Relaxed structures from a DFT study of a Ga vacancy near the interface of pseudomorphic Al0.25Ga0.75N on GaN(0001)

They can include metastable forms and reference structures, such as a clean host or a free molecule. Learned potentials proposed many of the starting structures, and made any amorphous part.

A periodic cell (Al20Ga139N160, charge -2, net moment 1 μB), relaxed in r2SCAN:
319
Lattice="12.7344 0 0 0 11.0283 0 0 0 25.7721" pbc="T T T"
N 3.182 1.835 0.662
N 6.366 1.839 0.711
N 9.548 1.837 0.666
N 12.732 1.837 0.708
N 1.588 4.592 0.692
N 4.776 4.593 0.708
N 7.955 4.593 0.712
N 11.141 4.593 0.709
N 3.182 7.353 0.707
N 6.366 7.351 0.668
N 9.548 7.353 0.713
N 12.731 7.351 0.662
N 1.591 10.106 0.71
N 4.772 10.106 0.712
N 7.958 10.107 0.713
N 11.138 10.107 0.712
Ga 1.595 0.92 1.323
Ga 4.768 0.921 1.325
Ga 7.961 0.921 1.329
Ga 11.136 0.921 1.326
Ga 0.001 3.676 1.329
Ga 3.178 3.67 1.316
Ga 6.364 3.675 1.338
Ga 9.549 3.669 1.326
Ga 1.585 6.431 1.316
Ga 4.777 6.434 1.324
Ga 7.952 6.434 1.329
Ga 11.146 6.434 1.324
Ga 3.181 9.187 1.337
Ga 6.364 9.183 1.328
Ga 9.549 9.189 1.34
Ga 12.732 9.182 1.325
N 1.591 0.919 3.286
N 4.771 0.919 3.288
N 7.959 0.919 3.29
N 11.138 0.919 3.288
N 3.181 3.673 3.282
N 6.365 3.675 3.296
N 9.548 3.672 3.288
N 12.733 3.675 3.29
N 1.587 6.432 3.282
N 4.775 6.433 3.287
N 7.955 6.433 3.29
N 11.142 6.433 3.287
N 3.181 9.189 3.295
N 6.365 9.187 3.29
N 9.548 9.189 3.297
N 12.732 9.187 3.287
Ga 3.181 1.838 3.923
Ga 6.364 1.836 3.923
Ga 9.549 1.837 3.927
Ga 12.733 1.837 3.92
Ga 1.591 4.594 3.918
Ga 4.771 4.594 3.92
Ga 7.957 4.594 3.923
Ga 11.141 4.594 3.92
Ga 3.18 7.349 3.92
Ga 9.549 7.35 3.923
Ga -0.001 7.35 3.923
Ga 6.364 7.35 3.927
Ga 1.589 10.108 3.921
Ga 4.773 10.108 3.923
Ga 7.956 10.108 3.924
Ga 11.142 10.108 3.923
N 3.182 1.837 5.879
N 6.365 1.836 5.88
N 9.549 1.837 5.882
N 12.732 1.837 5.877
N 1.59 4.594 5.876
N 4.773 4.594 5.878
N 7.957 4.594 5.88
N 11.14 4.594 5.878
N 3.181 7.35 5.877
N 6.365 7.351 5.882
N 9.549 7.351 5.88
N 12.732 7.351 5.879
N 1.589 10.108 5.878
N 4.774 10.108 5.88
N 7.957 10.108 5.881
N 11.141 10.108 5.88
Ga 1.589 0.918 6.518
Ga 4.773 0.918 6.519
Ga 7.956 0.918 6.521
Ga 11.141 0.918 6.519
Ga 3.181 3.675 6.518
Ga 6.364 3.675 6.519
Ga 9.549 3.675 6.519
Ga 12.733 3.675 6.517
Ga 1.59 6.431 6.517
Ga 4.772 6.431 6.519
Ga 7.957 6.432 6.52
Ga 11.141 6.431 6.519
Ga 3.181 9.189 6.518
Ga 6.365 9.19 6.52
Ga 9.549 9.189 6.52
Ga 12.732 9.189 6.518
N 1.589 0.918 8.469
N 4.773 0.918 8.471
N 7.956 0.918 8.472
N 11.141 0.918 8.47
N 3.181 3.675 8.468
N 6.365 3.675 8.473
N 9.548 3.675 8.471
N 12.732 3.675 8.471
N 1.59 6.432 8.468
N 4.773 6.432 8.47
N 7.957 6.432 8.471
N 11.14 6.432 8.47
N 3.182 9.189 8.472
N 6.365 9.19 8.472
N 9.548 9.19 8.474
N 12.732 9.189 8.469
Ga 3.181 1.837 9.114
Ga 6.365 1.836 9.118
Ga 9.549 1.837 9.115
Ga 12.733 1.836 9.117
Ga 1.591 4.595 9.115
Ga 4.771 4.594 9.117
Ga 7.958 4.594 9.117
Ga 11.14 4.594 9.116
Ga 3.181 7.35 9.117
Ga 9.549 7.35 9.117
Ga 6.365 7.351 9.115
Ga 12.733 7.351 9.114
Ga 1.589 10.109 9.116
Ga 4.774 10.109 9.118
Ga 7.956 10.109 9.119
Ga 11.142 10.109 9.117
N 3.182 1.837 11.058
N 6.365 1.834 11.066
N 9.549 1.837 11.06
N 12.733 1.834 11.064
N 1.592 4.595 11.061
N 4.771 4.595 11.064
N 7.959 4.595 11.066
N 11.139 4.595 11.063
N 3.181 7.348 11.063
N 9.548 7.349 11.065
N -0.001 7.351 11.057
N 6.365 7.352 11.06
N 1.587 10.109 11.063
N 4.775 10.11 11.066
N 7.955 10.111 11.068
N 11.143 10.11 11.066
Ga 1.592 0.918 11.718
Ga 4.77 0.92 11.719
Ga 7.959 0.921 11.72
Ga 11.14 0.919 11.719
Ga 0 3.676 11.708
Ga 3.18 3.674 11.72
Ga 6.364 3.676 11.708
Ga 9.55 3.674 11.718
Ga 1.588 6.431 11.72
Ga 4.774 6.432 11.718
Ga 7.955 6.433 11.718
Ga 11.143 6.433 11.716
Ga -0.001 9.187 11.719
Ga 3.18 9.188 11.708
Ga 6.364 9.188 11.719
Ga 9.55 9.19 11.708
N 0 3.676 13.639
N 6.364 3.675 13.644
N 3.18 9.188 13.643
N 9.549 9.19 13.645
N 1.622 0.933 13.662
N 4.742 0.936 13.667
N 7.988 0.938 13.671
N 11.108 0.936 13.666
N 3.18 3.639 13.663
N 9.549 3.639 13.665
N 1.558 6.448 13.662
N 4.805 6.45 13.662
N 7.926 6.45 13.667
N 11.171 6.452 13.66
N 6.365 9.154 13.668
N 12.732 9.153 13.666
Ga 0.002 1.84 14.302
Al 3.179 1.84 14.291
Ga 6.362 1.84 14.304
Al 9.552 1.84 14.289
Ga 1.59 4.594 14.322
Ga 4.768 4.593 14.308
Ga 7.956 4.592 14.302
Ga 11.146 4.595 14.301
Al 0.001 7.348 14.289
Ga 3.178 7.347 14.308
Al 6.363 7.35 14.284
Ga 9.552 7.351 14.3
Ga 1.591 10.107 14.305
Ga 4.769 10.108 14.302
Ga 7.957 10.109 14.3
Ga 11.143 10.109 14.304
N 3.177 1.832 16.164
N 9.552 1.841 16.174
N 0.004 1.865 16.233
N 6.362 1.875 16.249
N 1.557 4.574 16.248
N 4.804 4.581 16.238
N 7.927 4.576 16.244
N 11.17 4.584 16.232
N 12.727 7.349 16.161
N 3.187 7.383 16.238
N 6.369 7.354 16.168
N 9.546 7.39 16.244
N 1.62 10.082 16.249
N 4.742 10.09 16.245
N 7.987 10.095 16.247
N 11.108 10.092 16.246
Ga 1.598 0.923 16.864
Ga 4.753 0.929 16.87
Ga 7.965 0.93 16.861
Ga 11.146 0.93 16.873
Al 0.006 3.678 16.907
Ga 3.159 3.675 16.937
Al 6.355 3.683 16.862
Ga 9.562 3.676 16.873
Ga 1.581 6.414 16.938
Ga 4.772 6.432 16.86
Ga 7.95 6.435 16.857
Ga 11.156 6.434 16.86
Al 3.18 9.177 16.863
Ga 6.362 9.182 16.857
Al 9.55 9.191 16.853
Ga 12.732 9.166 16.869
N 12.587 3.588 18.706
N 6.392 3.686 18.745
N 3.206 9.21 18.746
N 9.536 9.184 18.741
N 1.625 0.922 18.813
N 4.763 0.904 18.819
N 7.989 0.939 18.814
N 11.087 0.916 18.818
N 3.336 3.539 18.789
N 9.524 3.648 18.819
N 4.817 6.457 18.81
N 7.924 6.455 18.811
N 11.163 6.46 18.811
N 1.551 6.631 18.788
N 6.377 9.143 18.811
N 12.701 9.178 18.819
Al 3.187 1.846 19.4
Al 9.555 1.85 19.403
Ga 0.009 1.878 19.395
Ga 6.355 1.859 19.4
Ga 4.746 4.581 19.394
Ga 7.952 4.593 19.41
Ga 11.19 4.581 19.397
Al 0.014 7.349 19.399
Ga 3.155 7.336 19.392
Al 6.363 7.345 19.408
Ga 9.552 7.353 19.408
Ga 1.595 10.094 19.398
Ga 4.777 10.097 19.412
Ga 7.962 10.108 19.408
Ga 11.121 10.111 19.411
N 3.188 1.816 21.307
N 9.546 1.84 21.304
N 6.369 7.352 21.305
N 12.718 7.362 21.307
N 6.367 1.878 21.374
N 12.728 1.856 21.378
N 4.822 4.581 21.375
N 7.924 4.58 21.38
N 11.159 4.58 21.378
N 3.196 7.398 21.374
N 9.545 7.391 21.377
N 1.623 10.083 21.373
N 4.749 10.085 21.381
N 7.989 10.091 21.375
N 11.097 10.087 21.381
N 1.562 4.574 21.595
Ga 3.205 3.655 21.917
Al 12.704 3.656 21.936
Ga 1.586 6.459 21.915
Ga 1.595 0.918 21.956
Ga 4.771 0.917 21.962
Ga 7.962 0.925 21.961
Ga 11.132 0.918 21.96
Al 6.367 3.679 21.965
Ga 9.546 3.673 21.961
Ga 4.776 6.434 21.959
Ga 7.951 6.436 21.967
Ga 11.148 6.434 21.961
Al 3.184 9.189 21.962
Ga 6.367 9.179 21.968
Al 9.546 9.187 21.97
Ga 12.729 9.185 21.96
N 1.625 0.936 23.931
N 4.743 0.935 23.933
N 7.992 0.937 23.931
N 11.101 0.936 23.932
N 3.192 3.628 23.923
N 9.545 3.633 23.933
N 6.368 3.674 23.869
N 12.72 3.667 23.862
N 1.554 6.463 23.921
N 4.811 6.453 23.932
N 7.922 6.452 23.935
N 11.172 6.453 23.933
N 6.367 9.147 23.935
N 3.183 9.192 23.868
N 9.546 9.188 23.872
N 12.729 9.152 23.932
Al 3.183 1.836 24.524
Ga 6.365 1.841 24.521
Al 9.548 1.837 24.531
Ga 12.732 1.838 24.514
Ga 1.588 4.592 24.483
Ga 4.775 4.59 24.513
Ga 7.953 4.591 24.522
Ga 11.142 4.592 24.516
Al 6.364 7.349 24.534
Al -0.001 7.352 24.524
Ga 3.18 7.354 24.512
Ga 9.549 7.354 24.523
Ga 1.593 10.106 24.518
Ga 4.77 10.105 24.521
Ga 7.96 10.107 24.523
Ga 11.136 10.106 24.52

A periodic cell (Al20Ga139N160, charge -2, net moment 1 μB), relaxed in r2SCAN:
319
Lattice="12.7344 0 0 0 11.0283 0 0 0 25.7721" pbc="T T T"
N 3.182 1.829 0.676
N 6.365 1.839 0.718
N 9.547 1.837 0.673
N 12.731 1.832 0.723
N 1.587 4.591 0.684
N 4.779 4.595 0.72
N 7.954 4.593 0.719
N 11.136 4.595 0.723
N 3.186 7.354 0.718
N 6.367 7.352 0.672
N 9.546 7.354 0.718
N 12.726 7.353 0.674
N 1.591 10.104 0.717
N 4.773 10.106 0.718
N 7.958 10.108 0.718
N 11.136 10.107 0.718
Ga 1.594 0.917 1.331
Ga 4.768 0.92 1.332
Ga 7.961 0.922 1.333
Ga 11.135 0.92 1.333
Ga 0.005 3.679 1.325
Ga 3.173 3.673 1.31
Ga 6.363 3.676 1.345
Ga 9.548 3.67 1.334
Ga 1.585 6.425 1.309
Ga 4.777 6.435 1.33
Ga 7.951 6.434 1.333
Ga 11.145 6.436 1.332
Ga 3.181 9.186 1.342
Ga 6.364 9.183 1.332
Ga 9.548 9.189 1.345
Ga 12.732 9.182 1.331
N 1.591 0.918 3.295
N 4.772 0.918 3.295
N 7.958 0.918 3.295
N 11.136 0.918 3.296
N 3.18 3.673 3.284
N 6.365 3.674 3.303
N 9.547 3.672 3.297
N 12.732 3.675 3.293
N 1.587 6.432 3.283
N 4.776 6.434 3.295
N 7.954 6.433 3.296
N 11.141 6.434 3.296
N 3.181 9.19 3.302
N 6.365 9.187 3.295
N 9.548 9.189 3.303
N 12.732 9.188 3.295
Ga 3.181 1.84 3.924
Ga 6.365 1.836 3.927
Ga 9.548 1.837 3.931
Ga 12.732 1.838 3.92
Ga 1.591 4.595 3.916
Ga 4.769 4.593 3.92
Ga 7.957 4.594 3.927
Ga 11.142 4.593 3.921
Ga 0 7.349 3.924
Ga 3.179 7.348 3.92
Ga 9.549 7.35 3.927
Ga 6.364 7.351 3.93
Ga 1.589 10.109 3.925
Ga 4.773 10.108 3.926
Ga 7.956 10.108 3.927
Ga 11.141 10.108 3.926
N 3.182 1.838 5.883
N 6.366 1.837 5.885
N 9.548 1.837 5.887
N 12.732 1.837 5.881
N 1.59 4.594 5.878
N 4.773 4.594 5.881
N 7.957 4.595 5.885
N 11.14 4.594 5.881
N 3.181 7.351 5.88
N 6.365 7.352 5.887
N 9.548 7.352 5.885
N 12.733 7.351 5.883
N 1.589 10.108 5.884
N 4.774 10.109 5.884
N 7.957 10.109 5.885
N 11.14 10.109 5.885
Ga 1.589 0.919 6.517
Ga 4.773 0.918 6.52
Ga 7.956 0.918 6.522
Ga 11.142 0.918 6.52
Ga 3.181 3.676 6.517
Ga 6.364 3.676 6.52
Ga 9.549 3.676 6.52
Ga 12.733 3.676 6.516
Ga 1.59 6.431 6.516
Ga 4.772 6.432 6.518
Ga 7.957 6.432 6.521
Ga 11.141 6.432 6.518
Ga 3.182 9.188 6.518
Ga 6.365 9.19 6.521
Ga 9.549 9.19 6.521
Ga 12.732 9.189 6.518
N 1.59 0.919 8.471
N 4.774 0.919 8.473
N 7.957 0.918 8.475
N 11.141 0.919 8.473
N 3.182 3.676 8.47
N 6.365 3.676 8.475
N 9.549 3.676 8.473
N 12.732 3.676 8.473
N 1.59 6.433 8.47
N 4.774 6.433 8.472
N 7.957 6.433 8.474
N 11.14 6.433 8.472
N 3.182 9.19 8.473
N 6.366 9.191 8.475
N 9.548 9.191 8.477
N 12.732 9.19 8.471
Ga 3.182 1.838 9.112
Ga 6.365 1.837 9.117
Ga 9.549 1.838 9.114
Ga 12.733 1.837 9.114
Ga 1.591 4.596 9.113
Ga 4.772 4.595 9.115
Ga 7.958 4.596 9.116
Ga 11.14 4.595 9.114
Ga -0.001 7.352 9.111
Ga 3.182 7.351 9.114
Ga 6.365 7.352 9.114
Ga 9.549 7.351 9.116
Ga 1.589 10.109 9.113
Ga 4.774 10.11 9.116
Ga 7.956 10.11 9.119
Ga 11.142 10.11 9.116
N 3.183 1.838 11.058
N 6.367 1.836 11.067
N 9.549 1.838 11.061
N 12.733 1.835 11.064
N 1.593 4.597 11.061
N 4.772 4.596 11.064
N 7.96 4.597 11.066
N 11.139 4.596 11.064
N -0.001 7.353 11.057
N 3.183 7.35 11.062
N 6.367 7.353 11.06
N 9.548 7.351 11.065
N 1.588 10.11 11.062
N 4.777 10.111 11.066
N 7.955 10.112 11.07
N 11.143 10.111 11.066
Ga 1.592 0.918 11.712
Ga 4.772 0.92 11.716
Ga 7.959 0.922 11.719
Ga 11.139 0.92 11.716
Ga 0 3.677 11.702
Ga 3.182 3.675 11.714
Ga 6.366 3.677 11.705
Ga 9.549 3.675 11.715
Ga 1.589 6.434 11.713
Ga 4.776 6.435 11.713
Ga 7.956 6.435 11.717
Ga 11.143 6.435 11.711
Ga -0.001 9.189 11.714
Ga 3.181 9.19 11.704
Ga 6.365 9.189 11.717
Ga 9.55 9.191 11.707
N 0 3.677 13.637
N 6.367 3.676 13.642
N 3.182 9.192 13.639
N 9.549 9.192 13.646
N 1.623 0.933 13.658
N 4.745 0.937 13.665
N 7.989 0.939 13.672
N 11.108 0.937 13.665
N 3.183 3.64 13.66
N 9.548 3.64 13.664
N 1.56 6.452 13.658
N 4.808 6.453 13.658
N 7.927 6.452 13.668
N 11.17 6.454 13.656
N 6.366 9.156 13.669
N 12.733 9.157 13.663
Ga 0.002 1.838 14.292
Al 3.18 1.838 14.28
Ga 6.363 1.841 14.302
Al 9.552 1.841 14.287
Ga 1.592 4.598 14.304
Ga 4.773 4.597 14.296
Ga 7.958 4.595 14.301
Ga 11.143 4.599 14.291
Al -0.001 7.352 14.281
Ga 3.182 7.352 14.298
Al 6.365 7.352 14.284
Ga 9.552 7.353 14.299
Ga 1.591 10.107 14.302
Ga 4.77 10.109 14.3
Ga 7.958 10.111 14.3
Ga 11.143 10.11 14.303
N 3.178 1.831 16.156
N 9.553 1.844 16.174
N 0.004 1.865 16.226
N 6.363 1.877 16.249
N 1.561 4.579 16.237
N 4.808 4.584 16.23
N 7.928 4.578 16.246
N 11.17 4.587 16.225
N 3.192 7.388 16.227
N 6.37 7.355 16.169
N 9.547 7.392 16.245
N 12.723 7.353 16.151
N 1.621 10.084 16.247
N 4.743 10.092 16.245
N 7.988 10.097 16.248
N 11.109 10.095 16.246
Ga 1.598 0.922 16.862
Ga 4.755 0.928 16.867
Ga 7.966 0.932 16.863
Ga 11.146 0.93 16.871
Al 0.006 3.679 16.86
Ga 3.167 3.676 16.883
Al 6.358 3.684 16.86
Ga 9.563 3.678 16.87
Ga 1.582 6.432 16.913
Ga 4.773 6.436 16.859
Ga 7.951 6.438 16.86
Ga 11.158 6.438 16.86
Ga -0.001 9.168 16.871
Al 3.181 9.178 16.864
Ga 6.363 9.184 16.86
Al 9.551 9.193 16.855
N 3.369 3.52 18.746
N 12.564 3.573 18.672
N 6.385 3.686 18.745
N 3.204 9.21 18.746
N 9.54 9.19 18.743
N 1.623 0.926 18.812
N 4.757 0.915 18.817
N 7.991 0.943 18.815
N 11.094 0.927 18.818
N 9.54 3.651 18.818
N 4.814 6.458 18.808
N 7.925 6.457 18.813
N 11.167 6.462 18.809
N 1.549 6.636 18.756
N 6.375 9.148 18.812
N 12.702 9.18 18.819
Al 3.18 1.827 19.422
Ga 0.014 1.865 19.423
Ga 6.358 1.856 19.412
Al 9.556 1.851 19.413
Ga 4.753 4.6 19.419
Ga 7.955 4.598 19.42
Ga 11.192 4.602 19.425
Al 0.02 7.349 19.407
Ga 3.146 7.331 19.406
Al 6.362 7.349 19.415
Ga 9.555 7.358 19.416
Ga 1.594 10.091 19.408
Ga 4.773 10.097 19.421
Ga 7.963 10.11 19.416
Ga 11.126 10.114 19.421
N 3.187 1.822 21.312
N 9.548 1.841 21.308
N 6.368 7.351 21.308
N 12.725 7.36 21.307
N 6.367 1.878 21.377
N 12.73 1.866 21.385
N 4.816 4.578 21.378
N 7.926 4.578 21.382
N 11.171 4.579 21.385
N 3.19 7.395 21.375
N 9.548 7.39 21.38
N 1.623 10.087 21.377
N 4.747 10.087 21.384
N 7.99 10.091 21.378
N 11.101 10.09 21.384
N 1.559 4.564 21.586
Ga 3.152 3.684 21.938
Ga 1.586 6.393 21.92
Ga 1.596 0.925 21.971
Ga 4.765 0.923 21.973
Ga 7.964 0.927 21.97
Ga 11.138 0.924 21.973
Al 0.025 3.686 21.968
Al 6.361 3.68 21.973
Ga 9.556 3.675 21.972
Ga 4.768 6.433 21.967
Ga 7.951 6.437 21.974
Ga 11.16 6.435 21.971
Ga 0 9.176 21.968
Al 3.18 9.182 21.969
Ga 6.365 9.179 21.974
Al 9.549 9.188 21.977
N 1.624 0.937 23.941
N 4.744 0.932 23.94
N 7.991 0.937 23.936
N 11.098 0.932 23.94
N 9.541 3.634 23.939
N 6.37 3.674 23.873
N 12.697 3.654 23.896
N 1.554 6.48 23.945
N 4.81 6.452 23.938
N 7.921 6.452 23.939
N 11.173 6.453 23.941
N 6.367 9.146 23.939
N 3.184 9.194 23.872
N 9.545 9.187 23.875
N 12.728 9.155 23.938
N 3.21 3.617 23.953
Ga 1.587 4.591 24.44
Al 3.185 1.838 24.538
Ga 6.364 1.842 24.527
Al 9.548 1.838 24.538
Ga 12.728 1.838 24.531
Ga 4.773 4.588 24.525
Ga 7.952 4.591 24.528
Ga 11.141 4.589 24.531
Al 6.362 7.348 24.538
Al 0.003 7.352 24.535
Ga 3.174 7.353 24.52
Ga 9.55 7.352 24.528
Ga 1.593 10.106 24.524
Ga 4.769 10.104 24.527
Ga 7.959 10.106 24.529
Ga 11.136 10.105 24.527

A periodic cell (Al20Ga139N160, charge +3), relaxed in r2SCAN:
319
Lattice="12.7344 0 0 0 11.0283 0 0 0 25.7721" pbc="T T T"
N 3.172 1.858 0.64
N 6.354 1.847 0.713
N 9.539 1.845 0.669
N 12.724 1.855 0.696
N 1.579 4.601 0.689
N 4.755 4.597 0.688
N 7.943 4.602 0.715
N 11.136 4.599 0.7
N 3.165 7.359 0.699
N 6.352 7.359 0.668
N 9.537 7.362 0.717
N 12.727 7.358 0.657
N 1.583 10.119 0.713
N 4.759 10.117 0.712
N 7.947 10.115 0.715
N 11.13 10.117 0.715
Ga 1.587 0.937 1.338
Ga 4.753 0.933 1.343
Ga 11.129 0.932 1.347
Ga 3.169 3.679 1.346
Ga 9.54 3.677 1.347
Ga 1.573 6.441 1.346
Ga 4.764 6.44 1.34
Ga 11.138 6.442 1.343
Ga 12.723 9.19 1.347
Ga 7.954 0.928 1.353
Ga 6.35 3.684 1.356
Ga 12.724 3.685 1.356
Ga 7.94 6.444 1.354
Ga 3.171 9.195 1.359
Ga 6.354 9.192 1.352
Ga 9.539 9.199 1.364
N 1.587 0.927 3.288
N 4.763 0.926 3.292
N 7.952 0.925 3.299
N 11.136 0.926 3.295
N 3.174 3.679 3.291
N 6.356 3.682 3.3
N 9.544 3.68 3.294
N 12.729 3.682 3.299
N 1.582 6.436 3.292
N 4.767 6.436 3.289
N 7.948 6.439 3.299
N 11.138 6.438 3.292
N 3.176 9.192 3.302
N 6.358 9.193 3.298
N 9.543 9.196 3.306
N 12.728 9.192 3.294
Ga 3.175 1.843 3.942
Ga 6.358 1.842 3.938
Ga 9.545 1.843 3.941
Ga 12.729 1.843 3.938
Ga 1.585 4.6 3.94
Ga 4.766 4.6 3.939
Ga 7.952 4.599 3.937
Ga 11.136 4.601 3.937
Ga 3.176 7.354 3.938
Ga 6.358 7.356 3.941
Ga 9.545 7.356 3.938
Ga 12.727 7.356 3.94
Ga 1.584 10.116 3.935
Ga 4.768 10.115 3.937
Ga 7.951 10.114 3.941
Ga 11.138 10.115 3.938
N -0.001 1.84 5.892
N 3.18 1.841 5.895
N 6.364 1.84 5.893
N 9.549 1.84 5.892
N 1.591 4.596 5.894
N 4.771 4.596 5.893
N 7.956 4.596 5.892
N 11.141 4.597 5.891
N 3.18 7.352 5.892
N 6.363 7.353 5.894
N 9.549 7.353 5.891
N 12.733 7.354 5.893
N 1.589 10.113 5.889
N 4.772 10.112 5.891
N 7.956 10.111 5.894
N 11.141 10.111 5.891
Ga 1.589 0.92 6.528
Ga 4.773 0.92 6.527
Ga 7.957 0.92 6.525
Ga 11.141 0.92 6.525
Ga 3.181 3.677 6.53
Ga 6.365 3.678 6.527
Ga 9.549 3.677 6.525
Ga 12.732 3.678 6.527
Ga 1.589 6.434 6.528
Ga 4.772 6.434 6.527
Ga 7.958 6.434 6.525
Ga 11.14 6.434 6.525
Ga 3.18 9.192 6.524
Ga 6.365 9.192 6.525
Ga 9.55 9.191 6.526
Ga 12.732 9.193 6.525
N 1.595 0.916 8.49
N 4.776 0.917 8.489
N 7.963 0.918 8.485
N 11.145 0.917 8.485
N 0.003 3.675 8.492
N 3.186 3.674 8.494
N 6.369 3.676 8.491
N 9.555 3.674 8.484
N 1.593 6.43 8.49
N 4.777 6.43 8.489
N 7.963 6.432 8.485
N 11.144 6.432 8.484
N 0.002 9.189 8.486
N 3.184 9.189 8.486
N 6.369 9.189 8.484
N 9.555 9.189 8.488
Ga 0.001 1.834 9.111
Ga 3.186 1.834 9.115
Ga 6.372 1.833 9.109
Ga 9.556 1.837 9.112
Ga 1.595 4.593 9.116
Ga 4.778 4.594 9.116
Ga 7.967 4.595 9.11
Ga 11.143 4.596 9.112
Ga 9.555 7.35 9.114
Ga -0.001 7.352 9.11
Ga 3.185 7.351 9.109
Ga 6.372 7.351 9.108
Ga 1.592 10.106 9.115
Ga 4.778 10.105 9.11
Ga 7.962 10.108 9.111
Ga 11.147 10.109 9.115
N 0.006 1.83 11.079
N 3.189 1.831 11.092
N 6.377 1.828 11.077
N 9.562 1.836 11.077
N 1.603 4.59 11.095
N 4.781 4.591 11.095
N 7.975 4.592 11.078
N 11.148 4.595 11.079
N 0.002 7.348 11.075
N 3.189 7.347 11.077
N 6.376 7.348 11.073
N 9.561 7.345 11.082
N 1.594 10.102 11.086
N 4.783 10.1 11.079
N 7.965 10.106 11.077
N 11.153 10.108 11.083
Ga 1.589 0.909 11.701
Ga 4.79 0.906 11.692
Ga 7.974 0.914 11.699
Ga 11.149 0.915 11.709
Ga 3.193 3.666 11.699
Ga 6.388 3.667 11.678
Ga 9.564 3.671 11.707
Ga 12.732 3.667 11.682
Ga 1.593 6.439 11.69
Ga 4.784 6.441 11.691
Ga 7.968 6.43 11.7
Ga 11.151 6.429 11.711
Ga 0.002 9.181 11.709
Ga 3.189 9.184 11.694
Ga 6.378 9.185 11.698
Ga 9.559 9.187 11.692
N 0.002 3.666 13.649
N 6.398 3.663 13.646
N 1.619 0.922 13.685
N 4.766 0.914 13.672
N 8.008 0.933 13.673
N 11.132 0.935 13.69
N 3.201 3.629 13.732
N 9.574 3.637 13.686
N 7.94 6.444 13.675
N 11.186 6.441 13.694
N 1.565 6.453 13.671
N 4.813 6.459 13.678
N 0.005 9.139 13.689
N 6.381 9.149 13.674
N 3.188 9.174 13.662
N 9.565 9.187 13.652
Al 3.197 1.782 14.217
Ga 1.567 4.609 14.208
Ga 4.835 4.611 14.208
Ga 0.007 1.842 14.296
Ga 6.389 1.822 14.265
Al 9.568 1.833 14.269
Ga 7.989 4.593 14.274
Ga 11.158 4.589 14.298
Al 0.007 7.343 14.284
Ga 3.18 7.341 14.284
Al 6.387 7.353 14.258
Ga 9.561 7.352 14.276
Ga 1.593 10.089 14.277
Ga 4.787 10.084 14.272
Ga 7.974 10.106 14.27
Ga 11.152 10.106 14.282
N 3.203 1.794 16.164
N 9.573 1.835 16.174
N 6.38 1.859 16.241
N 1.591 4.566 16.223
N 4.847 4.577 16.241
N 7.955 4.569 16.248
N 0.029 7.318 16.207
N 6.376 7.343 16.165
N 9.56 7.39 16.245
N 4.742 10.062 16.25
N 8.001 10.089 16.239
N 0.029 1.91 16.297
N 11.225 4.569 16.289
N 3.164 7.346 16.282
N 1.628 10.076 16.251
N 11.132 10.095 16.256
Ga 3.218 3.658 16.371
Ga 1.594 0.897 16.822
Ga 4.806 0.886 16.815
Ga 7.99 0.915 16.834
Ga 11.158 0.929 16.847
Al 6.406 3.654 16.813
Ga 9.584 3.662 16.836
Ga 4.795 6.445 16.814
Ga 7.968 6.433 16.832
Ga 11.142 6.438 16.849
Ga 0.004 9.164 16.839
Al 3.177 9.161 16.84
Ga 6.387 9.178 16.822
Al 9.562 9.195 16.835
Al 0.067 3.713 16.888
Ga 1.585 6.372 16.885
N 6.391 3.649 18.716
N 3.151 9.104 18.744
N 9.559 9.218 18.731
N 1.619 0.906 18.785
N 4.766 0.898 18.782
N 8.014 0.952 18.797
N 11.173 0.991 18.811
N 9.609 3.642 18.8
N 7.917 6.449 18.798
N 4.807 6.459 18.784
N 11.125 6.471 18.805
N -0.001 9.095 18.801
N 6.385 9.155 18.786
N 0.215 3.91 18.887
N 1.452 6.17 18.946
Ga 6.394 1.817 19.424
Al 9.579 1.846 19.415
Ga 0.063 1.892 19.444
Ga 8.031 4.6 19.413
Ga 11.152 4.656 19.447
Ga 3.151 7.261 19.444
Al 12.657 7.311 19.45
Al 6.396 7.387 19.407
Ga 9.526 7.392 19.418
Ga 1.562 10.024 19.421
Ga 4.78 10.014 19.41
Ga 7.979 10.125 19.412
Ga 11.15 10.121 19.413
Al 3.192 1.436 19.514
N 1.456 4.671 19.461
Ga 5.106 4.759 19.501
N 1.452 4.637 21.039
N 3.168 1.845 21.273
N 9.539 1.85 21.294
N 4.788 4.582 21.337
N 6.341 7.357 21.285
N 12.682 7.378 21.309
N 6.356 1.877 21.359
N 12.728 1.893 21.364
N 7.898 4.582 21.354
N 11.123 4.604 21.373
N 3.157 7.387 21.363
N 9.518 7.408 21.365
N 1.608 10.1 21.36
N 4.72 10.095 21.352
N 7.974 10.1 21.36
N 11.095 10.109 21.359
Ga 3.124 3.699 21.859
Al 12.671 3.696 21.917
Ga 1.532 6.474 21.932
Ga 1.557 0.92 22.005
Ga 4.787 0.919 22.002
Ga 7.966 0.924 21.988
Ga 11.114 0.933 21.984
Al 6.368 3.66 21.997
Ga 9.52 3.671 21.995
Ga 7.932 6.447 21.988
Ga 4.762 6.474 22.005
Ga 11.101 6.46 22.005
Al 3.163 9.198 21.984
Ga 6.361 9.192 21.988
Al 9.533 9.206 21.984
Ga 12.702 9.203 21.996
N 3.14 3.659 23.816
N 12.732 3.701 23.8
N 1.611 0.948 23.922
N 4.723 0.949 23.922
N 7.979 0.949 23.927
N 11.097 0.954 23.922
N 9.531 3.645 23.93
N 6.345 3.683 23.861
N 1.534 6.447 23.873
N 4.792 6.46 23.923
N 7.904 6.462 23.926
N 11.152 6.467 23.934
N 3.166 9.196 23.858
N 6.349 9.159 23.925
N 9.537 9.204 23.865
N 12.72 9.162 23.93
Al 3.164 1.86 24.523
Ga 12.718 1.866 24.53
Ga 1.567 4.604 24.526
Ga 4.75 4.596 24.521
Ga 11.133 4.604 24.533
Ga 3.158 7.361 24.534
Al 12.715 7.36 24.542
Ga 6.357 1.849 24.553
Al 9.537 1.847 24.556
Ga 7.938 4.605 24.552
Al 6.353 7.362 24.557
Ga 9.529 7.373 24.553
Ga 1.581 10.112 24.552
Ga 4.753 10.11 24.55
Ga 7.95 10.116 24.55
Ga 11.123 10.12 24.551
